DFT results

DD-PBE0 + transition-state theory with r2SCAN prefactors predicts that a single Cl-for-O substitution in amorphous-phase InGaZnO₄ (avg. over sites) (remark: a learned potential made the glass; not checked against measurements; a lower hop is often missed; one hop doesn't show how mobile it is) has a log₁₀ of the minimum-barrier Cl site-to-site hop rate (per s), charge +1, at 100 °C of -10.3, a log₁₀ of the minimum-barrier Cl site-to-site hop rate (per s), charge +1, at 250 °C of -3.6 and a log₁₀ of the minimum-barrier Cl site-to-site hop rate (per s), charge +1, at 400 °C of 0.1.
DD-PBE0 + transition-state theory with r2SCAN prefactors gives the Cl dopant at the O site of amorphous In-Ga-O with cation ratio In:Ga = 1:2 (avg. over sites) (remark: a learned potential made the glass; not checked against measurements; a lower hop is often missed; one hop doesn't show how mobile it is) a log₁₀ of the minimum-barrier Cl site-to-site hop rate (per s), charge +1, at 100 °C of -13.3, a log₁₀ of the minimum-barrier Cl site-to-site hop rate (per s), charge +1, at 250 °C of -5.6 and a log₁₀ of the minimum-barrier Cl site-to-site hop rate (per s), charge +1, at 400 °C of -1.3.